First-principles data

Task: estimate the DFT (r2SCAN) result for Cu2YF6 in No. 12.
Answer: mean phonon frequency 227 cm-1, Debye temperature of the mean phonon frequency 436 K, widest phonon gap 0 cm-1, zero point energy 42.3 meV/atom and isochoric specific heat at 298 K 0.604 J/(g K)